DFT results

* triclinic ordered MoS₀.₂₅Te₁.₇₅ in P1, neutral V(Mo) center (site 2 of 4), 24-atom cell, chemical potentials of the pure elements: optB88-vdW (remark: doubtful: it includes the strain energy of another functional's geometry) ΔE_f 2.53 eV
* monoclinic WTi₃GeSi₇ in P2, neutral V(Si) center (site 6 of 7), 36-atom cell, chemical potentials of the pure elements: r2SCAN ΔE_f 2.12 eV
* triclinic Pd₃Sr₃Si in P-1, neutral V(Pd) center (next to 2 Pd), 28-atom cell, chemical potentials of the pure elements: r2SCAN+D3(BJ)-ATM ΔE_f 1.42 eV
* monoclinic ordered Cd₀.₈Zn₀.₂Te in Cm, neutral V(Cd) center (site 4 of 4), 30-atom cell, chemical potentials of the pure elements: vdW-DF (remark: doubtful: it includes the strain energy of another functional's geometry) ΔE_f 1.57 eV
* orthorhombic Mn₂CrC in Cmcm, neutral Oᵢ center, 24-atom cell, chemical potentials of the pure elements: LDA (remark: doubtful: it includes the strain energy of another functional's geometry) ΔE_f -1.10 eV
* orthorhombic SnSi₅C₆ in Pmm2, neutral Oᵢ center, 48-atom cell, chemical potentials of the pure elements: HSE06 ΔE_f 0.22 eV
* cubic Co₄FeHf in F-43m, neutral Fe(Hf) center, 24-atom cell, chemical potentials of the pure elements: PET-OMat-S (machine-learned potential) ΔE_f 1.74 eV
* tetragonal Pt₅ScSi in P4/mmm, neutral V(Pt) center (11-fold site), 28-atom cell, chemical potentials of the pure elements: r2SCAN ΔE_f 2.02 eV
* TiHf2C2N in P3m1, neutral C-on-N antisite, 24-atom cell, from the pure elements: HSE06 (remark: doubtful: it includes the strain energy of another functional's geometry) ΔE_f 1.62 eV
* TaNb7N4 in P3m1, neutral N vacancy (site 1 of 4), 48-atom cell, from the pure elements: HSE06 (remark: doubtful: it includes the strain energy of another functional's geometry) ΔE_f 3.32 eV
* FeNi7 in I4/mmm, neutral H interstitial, 32-atom cell, Ni-rich: PBEsol ΔE_f -0.17 eV
* Ta3Nb5As3P5 in Cm, neutral P-on-As antisite (site 2 of 3), 32-atom cell, from the pure elements: HSE06 (remark: doubtful: it includes the strain energy of another functional's geometry) ΔE_f -0.54 eV
* monoclinic Pt₃YP in Pm, neutral V(Pt) center (12-fold site), 30-atom cell, chemical potentials of the pure elements: r2SCAN ΔE_f 1.74 eV
* rhombohedral Ni (nickel) in R-3m, neutral V(Ni) center (site 1 of 2), 27-atom cell, chemical potentials of the pure elements: HSE06 (remark: doubtful: it includes the strain energy of another functional's geometry) ΔE_f 1.02 eV
* tetragonal ZnLiKTe₂ in I-4m2, neutral V(K) center, 25-atom cell, chemical potentials of the pure elements: r2SCAN+D3(BJ) ΔE_f 3.29 eV
* Mg2Zn4S3Se3 in Pm, neutral Se vacancy (site 2 of 3), 24-atom cell, from the pure elements: PET-OMAD-S (machine-learned potential) ΔE_f 3.58 eV
* monoclinic AuPd₅ in C2/m, neutral Au(Pd) center (site 3 of 3), 36-atom cell, Au-rich growth conditions: r2SCAN ΔE_f -0.18 eV
* cubic Ni₃CrTe₄ in P-43m, neutral V(Cr) center, 32-atom cell, chemical potentials of the pure elements: PBEsol ΔE_f 0.51 eV
* hexagonal GeSi₂ in P6₃/mmc, neutral V(Ge) center, 36-atom cell, Si-rich growth conditions: GAM (remark: doubtful: it includes the strain energy of another functional's geometry) ΔE_f 2.28 eV
* orthorhombic HfGeSi₂O₈ in Immm, neutral Si(Hf) center, 48-atom cell, chemical potentials of the pure elements: r2SCAN (remark: doubtful) ΔE_f 1.91 eV
* trigonal Ti₃ZrC₂S₂ in P3m1, neutral V(S) center (next to 6 Ti), 32-atom cell, chemical potentials of the pure elements: SevenNet-0 (machine-learned potential) ΔE_f 3.07 eV
* tetragonal Zn₄YSr₃ in P4/mmm, neutral V(Zn) center (8-fold site), 32-atom cell, chemical potentials of the pure elements: PBEsol ΔE_f 0.51 eV
* monoclinic WHf₃O₈ in P2, neutral V(Hf) center (site 1 of 3), 24-atom cell, chemical potentials of the pure elements: PBEsol ΔE_f 3.34 eV
* hexagonal NiMg in P6₃/mmc, neutral Mg(Ni) center, 36-atom cell, Ni-rich growth conditions: MACE-MPA-0 (machine-learned potential) ΔE_f 1.01 eV